Computed values

transition-state theory on rev-vdW-DF2//r²SCAN+rVV10 gives the reaction Hf(NMe2)4 → Hf(NMe2)3* + NMe2* (Hf(NMe2)4 = tetrakis(dimethylamido)hafnium) at a full inhibitor layer of 3-hexyne (bound by hexyne → C6H9* + ½ H2; 3.4 per nm²), less one molecule per cell, on clean (110) facet of W (lateral cell area 1.48 nm², under 10 Pa of gas) (remark: not checked against measurements; with estimated vibrations) a log10(k/s⁻¹) from the adsorbed state at 250 °C of -4.6.

transition-state theory on HSE06-D3(BJ)//r²SCAN+rVV10 predicts that the reaction O-H* + Ru(EtCp)2 → O-Ru(EtCp)* + EtCpH (Ru(EtCp)2 = bis(ethylcyclopentadienyl)ruthenium) at a full inhibitor layer of butylphosphonic acid (bound by BuPO3H2 + OH* → PC4H10O3* + H2O; 4.5 per nm²) on hydroxylated monoclinic ZrO₂(-111) facet bearing 4.5 bridging OH groups per square nanometer (lateral cell area 1.33 nm², under 10 Pa of gas) (remark: not checked against measurements; from a constrained structure, not a true saddle; the reference layer relaxed to a lower form; with estimated vibrations) has a log10(k/s⁻¹) from the adsorbed state at 250 °C of -86.2.

transition-state theory on rev-vdW-DF2//r²SCAN+rVV10 predicts that the reaction O-[C6H11]* + MoO2Cl2 → O-MoOCl2(O[C6H11])* at a full inhibitor layer of 3-hexyne (bound by hexyne + H* → C6H11*; 2.7 per nm²) on model native oxide of Mo: a-MoO₃, 4.1 OH nm⁻² (lateral cell area 1.46 nm², under 10 Pa of gas) (remark: not checked against measurements; one patch of a glass that a learned potential made; with estimated vibrations) has a log10(k/s⁻¹) from the adsorbed state at 400 °C of 3.0.

transition-state theory on HSE06-D3(BJ)//r²SCAN+rVV10 predicts that the reaction [C6H6N]* + Ru(EtCp)2 → EtCp* + [C6H6N]Ru(EtCp) (Ru(EtCp)2 = bis(ethylcyclopentadienyl)ruthenium) at a full inhibitor layer of aniline (bound by aniline + OH* → C6H6N* + H2O; 4.2 per nm²) on a-HfO₂ with an OH site density of 6.7 sites/nm² (lateral cell area 1.19 nm², under 10 Pa of gas) (remark: not checked against measurements; from a constrained structure, not a true saddle; one patch of a glass that a learned potential made; with estimated vibrations) has a log10(k/s⁻¹) from the adsorbed state at 250 °C of -45.8.

transition-state theory on optB88-vdW//r²SCAN+rVV10 gives the reaction [C3H7O]* + HfCp(NMe2)3 → NMe2* + [C3H7O]Hf(C5H5)(NMe2)2 (HfCp(NMe2)3 = (cyclopentadienyl)tris(dimethylamido)hafnium) at a full inhibitor layer of isopropanol (bound by iPrOH → C3H7O* + ½ H2; 3.8 per nm²) on clean (0001) facet of Ru (lateral cell area 1.57 nm², under 10 Pa of gas) (remark: not checked against measurements; an unconfirmed saddle; with estimated vibrations) a log10(k/s⁻¹) from the adsorbed state at 250 °C of -6.5.

transition-state theory on optB88-vdW//r²SCAN+rVV10 predicts that the reaction HfCp(NMe2)3 → Hf(C5H5)(NMe2)2* + NMe2* (HfCp(NMe2)3 = (cyclopentadienyl)tris(dimethylamido)hafnium) at a full inhibitor layer of butyl(dimethylamino)dimethylsilane (bound by SiMe2(nBu)(NMe2) → SiC8H20N* + ½ H2; 1.3 per nm²) on clean (111) facet of Cu (lateral cell area 1.48 nm², under 10 Pa of gas) (remark: not checked against measurements; the inhibitors move aside, over an unknown barrier; with estimated vibrations) has a log10(k/s⁻¹) from the adsorbed state at 250 °C of -7.3.

transition-state theory on rev-vdW-DF2//r²SCAN+rVV10 gives the reaction SiH2(NEt2)2 → C8H21N2Si* + H* (by C-H scission; SiH2(NEt2)2 = bis(diethylamino)silane) on clean (110) facet of Mo (lateral cell area 1.12 nm², under 10 Pa of gas) (remark: this method missed its lab check on sticking probabilities; crowded by its periodic images; with estimated vibrations) a log10(k/s⁻¹) from the adsorbed state at 250 °C of 7.7.

transition-state theory on rev-vdW-DF2//r²SCAN+rVV10 gives the reaction Mo(MeCp)(CO)2(NO) → Mo(MeCp)(CO)(NO)* + CO (Mo(MeCp)(CO)2(NO) = dicarbonyl(methylcyclopentadienyl)(nitrosyl)molybdenum) at a full inhibitor layer of acetylacetone (enol) (bound by Hacac + NH2* → C5H7O2* + NH3; 3.4 per nm²), less one molecule per cell, on amorphous Si₃N₄ film surface with NH₂ and NH site densities of 4.3 and 4.3 nm⁻², respectively (lateral cell area 1.16 nm², under 10 Pa of gas) (remark: not checked against measurements; an unconfirmed saddle; its edge-sharing tetrahedra may be unusually reactive; one patch of a glass that a learned potential made; the slab has a lower form; with estimated vibrations) a log10(k/s⁻¹) from the adsorbed state at 250 °C of -11.9.

transition-state theory on rev-vdW-DF2//r²SCAN+rVV10 gives the reaction [C6H6N]* + Ru(tmm)(CO)3 → [C6H6N]Ru(tmm)(CO)2* + CO (Ru(tmm)(CO)3 = tricarbonyl(trimethylenemethane)ruthenium) at a full inhibitor layer of aniline (bound by aniline + OH* → C6H6N* + H2O; 2.7 per nm²), less one molecule per cell, on a-TiO₂ with an OH site density of 4.1 sites/nm² (lateral cell area 1.46 nm², under 10 Pa of gas) (remark: not checked against measurements; from a constrained structure, not a true saddle; one patch of a glass that a learned potential made; with estimated vibrations) a log10(k/s⁻¹) from the adsorbed state at 250 °C of -4.8.

transition-state theory on HSE06-D3(BJ)//r²SCAN+rVV10 predicts that the reaction O-[C3H9Si]* + Ru(EtCp)2 → O-Ru(EtCp)* + [C3H9Si]EtCp (Ru(EtCp)2 = bis(ethylcyclopentadienyl)ruthenium) at a full inhibitor layer of (dimethylamino)trimethylsilane (bound by SiMe3(NMe2) + H* → SiC3H9* + C2H7N; 2.5 per nm²), less one molecule per cell, on low-cristobalite SiO₂(101) carrying 4.9 single (non-geminal) silanols per nm² (lateral cell area 1.63 nm², under 10 Pa of gas) (remark: not checked against measurements; a higher saddle may lie on the way; from a constrained structure, not a true saddle; with estimated vibrations) has a log10(k/s⁻¹) from the adsorbed state at 250 °C of -26.6.

transition-state theory on ωB97M-V//r²SCAN+rVV10 predicts that the reaction N-H* + HfCl4 → N-HfCl3* + HCl on amorphous Si₂N₂O slab bearing NH₂ (1.7 nm⁻²), OH (3.4 nm⁻²) and NH (3.4 nm⁻²) (lateral cell area 1.18 nm², under 10 Pa of gas) (remark: r2SCAN+rVV10 missed its lab check on sticking probabilities; a lower path may exist; includes a surface proton's move; its edge-sharing tetrahedra may be unusually reactive; one patch of a glass that a learned potential made; the slab has a lower form; with estimated vibrations) has a log10(k/s⁻¹) from the adsorbed state at 250 °C of -3.4.

transition-state theory on HSE06-D3(BJ)//r²SCAN+rVV10 gives the reaction Si-H* + Ru(tmm)(CO)3 → Si-Ru(CO)3(tmm·H)* (Ru(tmm)(CO)3 = tricarbonyl(trimethylenemethane)ruthenium) at a full inhibitor layer of butylphosphonic acid (bound by BuPO3H2 + H* → PC4H10O3* + H2; 5.1 per nm²), less one molecule per cell, on Si(100)-(2×1), with one H on each dimer atom (1.18 nm² cell, gas at 10 Pa) (remark: not checked against measurements; a surface atom is drawn up, over an unknown barrier; from a constrained structure, not a true saddle; other bonds change too; with estimated vibrations) a log10(k/s⁻¹) from the adsorbed state at 250 °C of -45.8.

transition-state theory on rev-vdW-DF2//r²SCAN+rVV10 gives the reaction O-H* + Ru(tmm)(CO)3 → O-Ru(CO)3(tmm·H)* (Ru(tmm)(CO)3 = tricarbonyl(trimethylenemethane)ruthenium) at a full inhibitor layer of aniline (bound by aniline + OH* → C6H6N* + H2O; 3.8 per nm²), less one molecule per cell, on disordered RuO2 layer on Ru(0001), with 3.8 OH per nm² (a model of ruthenium's native oxide) (1.57 nm² cell, gas at 10 Pa) (remark: not checked against measurements; its electronic state is in doubt; one patch of a glass that a learned potential made; with estimated vibrations) a log10(k/s⁻¹) from the adsorbed state at 250 °C of -1.1.

transition-state theory on HSE06-D3(BJ)//r²SCAN+rVV10 predicts that the reaction MoCl5 → MoCl4* + Cl* at a full inhibitor layer of butylphosphonic acid (bound by BuPO3H2 + OH* → PC4H10O3* + H2O; 5.4 per nm²) on amorphous Al2O3 with 7.2 OH per nm² (1.11 nm² cell, gas at 10 Pa) (remark: not checked against measurements; from a constrained structure, not a true saddle; one patch of a glass that a learned potential made; the reference layer relaxed to a lower form; the slab has a lower form; with estimated vibrations) has a log10(k/s⁻¹) from the adsorbed state at 400 °C of -63.5.

transition-state theory on rev-vdW-DF2//r²SCAN+rVV10 predicts that the reaction Ru(tmm)(CO)3 → Ru(tmm)(CO)2* + CO* (Ru(tmm)(CO)3 = tricarbonyl(trimethylenemethane)ruthenium) at a full inhibitor layer of butyltrihydroxysilane (bound by Si(nBu)(OH)3 → SiC4H11O3* + ½ H2; 5.6 per nm²) on clean TiN(100) (lateral cell area 1.78 nm², under 10 Pa of gas) (remark: not checked against measurements; a surface atom is drawn up, over an unknown barrier; from a constrained structure, not a true saddle; its electronic state is in doubt; with estimated vibrations) has a log10(k/s⁻¹) from the adsorbed state at 250 °C of -87.3.

transition-state theory on HSE06-D3(BJ)//r²SCAN+rVV10 predicts that the reaction O-H* + Ru(tmm)(CO)3 → O-Ru(CO)3(tmm·H)* (Ru(tmm)(CO)3 = tricarbonyl(trimethylenemethane)ruthenium) at a full inhibitor layer of bis(dimethylamino)dimethylsilane (bound by SiMe2(NMe2)2 + H* → SiC4H12N* + C2H7N; 1.4 per nm²), less one molecule per cell, on model native oxide of Cu: Cu₂O(100), bridging OH coverage 5.6 per nm² (lateral cell area 1.43 nm², under 10 Pa of gas) (remark: not checked against measurements; with estimated vibrations) has a log10(k/s⁻¹) from the adsorbed state at 250 °C of 4.0.

transition-state theory on ωB97M-V//r²SCAN+rVV10 gives the reaction O-[C5H13O2Si]* + MoO2Cl2 → O-MoO2Cl* + [C5H13O2Si]Cl at a full inhibitor layer of trimethoxy(propyl)silane (bound by Si(nPr)(OMe)3 + H* → SiC5H13O2* + CH4O; 1.6 per nm²), less one molecule per cell, on a-Ta₂O₅ with an OH site density of 4.7 sites/nm² (lateral cell area 1.27 nm², under 10 Pa of gas) (remark: not checked against measurements; an unconfirmed saddle; one patch of a glass that a learned potential made; the slab has a lower form; with estimated vibrations) a log10(k/s⁻¹) from the adsorbed state at 400 °C of -1.6.